DFT results

Within SG4, tetragonal CaPb4TeSe4 (I4/m) is found to have a reciprocal of the direction-averaged inverse hole effective mass of 0.251 m_e.
A neutral Si vacancy in Sn2Ge5Si (Cm) (32-atom cell) was studied in HSE06 hybrid DFT, where its density of states within about 0.4 eV of the Fermi energy equals 0.151 states/eV per atom.
Within HISS, the (100) surface of Ag2Cu3 (P4/mmm) (9.7 Å film) is found to have a computed band-gap energy of 0.00 eV.
Within PBEsol+U, the (100) surface plane of tetragonal DyAu2Al2 (P4/nmm) (thickness t = 4.3 Å) is found to have a net spin moment of 1.06 μ_B/atom.
Within r2SCAN meta-GGA, Nb substituting for Zn in LiNbO3-type ZnSnO3 (R3c) (1 in 8) is found to have a cell parameter a of 5.345 Å, a cell parameter along the c axis of 14.21 Å, an average distance from the dopant site to its 3 nearest neighbors of 1.925 Å and a volume change per atom of 4.263 %.
A Co substitutional on Ni (next to 8 Ni and 4 Ti) in hexagonal Ti3Ni13 (P-6m2) (substituted fraction x = 1/39) was studied in DFT (PBEsol), where its density of states within about 0.4 eV of the Fermi energy equals 1.075 states/eV per atom, its spin polarization around the Fermi energy equals -24.83 % and its largest single-site spin moment (m_max) equals 0.633 μ_B.
Within rSCAN, Cs2La2SnPbF12 (P3) (remark: doubtful) is found to have a reciprocal of the direction-averaged inverse hole effective mass of 6.098 m_e.
Within r2SCAN meta-GGA, a Cr substitutional on Ir in arsenopyrite-type iridium pernitride (substituted fraction x = 1/16) is found to have a cell parameter a of 4.838 Å, a lattice constant b of 4.893 Å, a cell parameter along the c axis of 4.875 Å, an average distance from the dopant site to its 6 nearest neighbors of 2.062 Å and a volume change per atom of -0.312 %.